G0W0 from HSE06 run on ScAl₄CON₃ [R3m, #160], start: HSE06 finished: lowest direct HSE06+G0W0 bandgap = 4.01 eV, smallest vertical gap relative to the band gap Eg, both from HSE06-based G₀W₀ = 1.19 eV
r²SCAN+U run on K₂Fe(SO₄)F₂ [P2₁/m, #11] finished: net magnetization = 0.0 Bohr magnetons per atom
PBEsol+DMFT at 600 K run on barium copper oxide BaCu₂O₃ [Cmmm, #65], double counting: following, kelvin: 600 finished: proportion of states on the magnetic ions at that gap's poorer edge = 66 %
HSE06 run on famatinite (Cu₃SbS₄) finished: net magnetization = 0.0 Bohr magnetons per atom
r2SCAN run on Sc₂Be₂C₂S [R-3m, #166] finished: average volume per atom = 12 Å³/atom
r2SCAN run on silver chloride AgCl₂ [Pnnm, #58] finished: ρ = 3.87 g/cm3, atomisation energy per atom = 2.34 eV per atom
PBE run on dhcp Co [P6₃/mmc, #194] finished: net magnetization = 1.6 Bohr magnetons per atom [observed: Co (β, Fm-3m): saturation moment per atom = 1.751 μB]
DD-r²SCANH with spin-orbit coupling run on cesium copper thorium selenide CsCuThSe₃ [Cmcm, #63] finished: computed E_gap = 3.0 eV